{"compound": "rhodium silicide (RhSi)", "space_group": "Pnma", "system": "vacancy-mediated migration of calcium, on Si's site, paired with a vacancy of Si, axes b < a < c", "method": "r2SCAN", "calcium Bader net charge in the minimum-energy state [e]": 1.33, "μ(Ca) in the lowest-energy state [Bohr magnetons]": 0, "ΔV_rel (ground state) [Å³]": 5.1, "shortest Ca-Rh distance in the lowest-energy state [angstrom]": 2.63, "shortest Ca-Si distance in the lowest-energy state [angstrom]": 3.09}
{"compound": "titanium silicocarbide (Ti3SiC2)", "space_group": "P63/mmc", "system": "calcium atom occupying a silicon lattice site", "method": "r2SCAN", "partial charge on calcium from Bader analysis [e]": 0.92, "local magnetic moment on Ca [Bohr magnetons]": 0, "V_rel [Å³]": 10.1, "nearest Ca–Ti separation [angstrom]": 2.81, "nearest Ca–Si separation [angstrom]": 3.05, "nearest Ca–C separation [angstrom]": 3.62}
{"compound": "CaF2", "space_group": "Fm-3m", "system": "vacancy of F next to a vacancy of F, charge 0", "method": "r2SCAN", "remark": "leaves out electrons in basins with no nucleus", "mean Bader charge on 2 Ca atoms at 2.0 Å from the defect centre [e]": 1.45, "mean Bader charge on 7 F atoms at 3.0 Å from the defect centre [e]": -0.87, "Bader atomic charge at a single F site (distance to defect centre: 3.1 Å) [e]": -0.87, "mean Bader charge on 4 Ca atoms at 3.3 Å from the defect centre [e]": 1.64, "mean Bader charge on 2 F atoms at 4.0 Å from the defect centre [e]": -0.87, "mean Bader charge on 4 F atoms at 4.1 Å from the defect centre [e]": -0.85}
{"compound": "single Ca atom on suspended single-layer 1T-PtSe2 with one V_Se in the top face", "system": "where it lands from above", "method": "r2SCAN+rVV10", "atoms-in-molecules (AIM) charge on Ca [e]": 1.47, "atomic moment of calcium by Hirshfeld analysis [Bohr magnetons]": 0.17, "net spin moment [Bohr magnetons]": 2, "minimum Ca–Pt separation [angstrom]": 2.82}
{"compound": "Ca single atom on a free-standing 1H-WS2 monolayer with a single O-for-S substitution in the top S layer", "system": "where it lands from above", "method": "r2SCAN+rVV10", "atoms-in-molecules (AIM) charge on Ca [e]": 1.26, "minimum Ca–O separation [angstrom]": 2.17, "minimum Ca–S separation [angstrom]": 2.88, "minimum Ca–W separation [angstrom]": 3.30}
{"compound": "rhodium aluminide (RhAl)", "space_group": "Pm-3m", "system": "vacancy-mediated migration of calcium, on Al's site, paired with a vacancy of Al", "method": "r2SCAN", "QTAIM (Bader) net atomic charge of Ca at the saddle point [e]": 1.20, "transition-state calcium magnetic moment [Bohr magnetons]": 0, "transition-state relaxation volume [Å³]": 10.7, "shortest Ca–Rh separation in the transition-state geometry [angstrom]": 2.65, "shortest Ca–Al separation in the transition-state geometry [angstrom]": 3.00}